TaSeTe [R3m] / rev-vdW-DF2 (remark: doubtful) / density of states within about 0.4 eV of the Fermi level 0.684 states/eV per atom
Au4Cu [R-3m], Ag_Au (next to 12 Au), site fraction 1/28 / PBE / density of states within about 0.4 eV of the Fermi level 0.308 states/eV per atom
Ti3NbAl2C2 [P3m1], v_Ti⁰ (site 2 of 3), supercell size: 32 atoms / PBEsol / density of states within about 0.4 eV of the Fermi level 0.540 states/eV per atom
Pd5AuAl9 [P31m], well-separated dopants / r2SCAN / density of states within about 0.4 eV of the Fermi level 0.205 states/eV per atom / interaction energy of the pair (negative for attraction) 0.059 eV
iron [R-3m], Co_Fe, doped with 3.12% cobalt and biaxially strained by +4.5% in the (111) plane / PBEsol / density of states within about 0.4 eV of the Fermi level 0.901 states/eV per atom / spin polarisation near the Fermi level 22.69 % / net spin moment of the cell 71.65 μB / largest spin moment on one atom 2.360 μB
SrAu5 [P6/mmm] / LDA / density of states within about 0.4 eV of the Fermi level 0.338 states/eV per atom
VTaNbC3 [P-1] / r2SCAN / density of states within about 0.4 eV of the Fermi level 0.406 states/eV per atom
Re2RuPtSi2 [Pmn2_1], v_Pt⁰, supercell size: 24 atoms / PBEsol / density of states within about 0.4 eV of the Fermi level 0.613 states/eV per atom
NbW2Mo [Pmmm], Ta substituting for Nb, 12.5% Ta / PBEsol / density of states within about 0.4 eV of the Fermi level 0.464 states/eV per atom
NbCrP [Pnma] / PBE (remark: doubtful: the cell's symmetry or starting geometry may have kept it from a lower structure) / density of states within about 0.4 eV of the Fermi level 0.786 states/eV per atom / spin polarisation near the Fermi level 17.83 % / largest spin moment on one atom 1.238 μB
HfZr3Nb2N6 [P-6m2], v_N⁰ (site 1 of 3), supercell size: 48 atoms / PBEsol / density of states within about 0.4 eV of the Fermi level 0.345 states/eV per atom
HfZr2TiN4 [P2/m], W_Zr (site 2 of 2), site fraction 1/8 / PBE / density of states within about 0.4 eV of the Fermi level 0.358 states/eV per atom
TeSe [P4/mmm] / r²SCAN+D3(BJ) / density of states within about 0.4 eV of the Fermi level 0.565 states/eV per atom
AuPb4 [Ccce] / PBEsol / density of states within about 0.4 eV of the Fermi level 0.479 states/eV per atom
HfMoS4 [Cm] / r²SCAN+rVV10 (remark: doubtful) / density of states within about 0.4 eV of the Fermi level 0.138 states/eV per atom
NbMoPd2Si2 [Pmn2_1] / PBE / density of states within about 0.4 eV of the Fermi level 0.577 states/eV per atom
SnGe7Si2 [Cm], Ge_Si⁰ (next to 3 Ge and 1 Sn), supercell size: 40 atoms / PBEsol / density of states within about 0.4 eV of the Fermi level 0.070 states/eV per atom
SnGe3 [P6_3mc], Sn_i⁰, supercell size: 32 atoms / PBE / density of states within about 0.4 eV of the Fermi level 0.223 states/eV per atom
Ga7AsSb6 [Cm], Sn_Sb (site 3 of 6), site fraction 1/18 / PBE (remark: doubtful) / density of states within about 0.4 eV of the Fermi level 0.100 states/eV per atom
LiAu2 [P-3m1], biaxial ε∥ = +1.2% in (0001) ∥ {111}_cubic / PBE+D3(BJ) (remark: doubtful) / density of states within about 0.4 eV of the Fermi level 0.227 states/eV per atom
TaSnS2 [P6_3/mmc], I_S, site fraction 1/16 / r2SCAN (remark: doubtful) / density of states within about 0.4 eV of the Fermi level 0.241 states/eV per atom
WMoC2 [Pmm2], Nb_Mo, dopant: Nb, 25% / r2SCAN / density of states within about 0.4 eV of the Fermi level 0.250 states/eV per atom
TiMo2Co2Si3 [Cmcm] / PBEsol / density of states within about 0.4 eV of the Fermi level 0.519 states/eV per atom
Ag9In2Sn [P2/m], Mg_Ag (site 4 of 4), site fraction 1/18 / PBE / density of states within about 0.4 eV of the Fermi level 0.287 states/eV per atom